Computed values

Q: What does DD-RSH-CAM give for rhodium incorporated on the hafnium sublattice in ordered Hf₀.₅Zr₀.₅O₂ (space group #4) (atomically ordered alloy) (remark: not converged with the cell's size; less sure for a partly filled d or f shell; the carriers may be the host's own; a charge may not be stable)?
A: The (+3/+2) triple donor level above the valence band is 0.49 eV and the (+3/+2) triple donor level below the conduction band is 6.23 eV.

Q: What does DD-r2SCAN give for sulfur incorporated on the oxygen sublattice complexed with iron incorporated on the gallium sublattice in monoclinic Ga₂O₃ (charge-state-specific ground-state geometry) (remark: not checked against measurements)?
A: The (0/-1) acceptor level above the valence band is 4.46 eV, the pressure coefficient of ε(0/-1) − E_V is 17 meV/GPa and the rate of change with pressure of E_C − E_T for the (0/-1) level is 28 meV/GPa.

Task: estimate the HSE06 result for the carbon self-interstitial complexed with vanadium incorporated on the silicon sublattice in 4H-SiC (charge-state-specific ground-state geometry) (remark: the spin is unsure; not checked against measurements).
Answer: (+1/0) donor level above the valence band 1.27 eV, pressure coefficient of ε(+1/0) − E_V 8 meV/GPa and rate of change with pressure of E_C − E_T for the (+1/0) level -5 meV/GPa

Task: estimate the DD-r2SCAN result for scandium incorporated on the hafnium sublattice complexed with nitrogen incorporated on the oxygen sublattice in monoclinic HfO₂ (charge-state-specific ground-state geometry) (remark: the pair may not be bound; its two charges lie on unlike sites or axes; not checked against measurements).
Answer: (+1/-2) transition level above the valence band 2.57 eV, pressure coefficient of ε(+1/-2) − E_V 8 meV/GPa and rate of change with pressure of E_C − E_T for the (+1/-2) level -1 meV/GPa

Q: What does G0W0@r2SCAN + r2SCAN+rVV10 relaxation energies give for barium incorporated on the aluminum sublattice in ordered AlSb₀.₅As₀.₅ (space group #115) (atomically ordered alloy) (remark: spin-orbit coupling matters here, and is left out; not converged with the cell's size; not checked against measurements)?
A: The (+1/0) donor level above the valence band is 0.25 eV.

Task: estimate the r²SCAN result for a vacancy on the aluminum sublattice in θ-Al₂O₃ (space group #12) (Al site surrounded by 4 O atoms averaging 1.77 Å away, m_tot(q = -2) = 1 μB, m_tot(q = -3) = 0 μB) (remark: an unsure charge correction; this method missed its lab check).
Answer: (-2/-3) triple acceptor level above the valence band 1.58 eV and (-2/-3) triple acceptor level below the conduction band 3.99 eV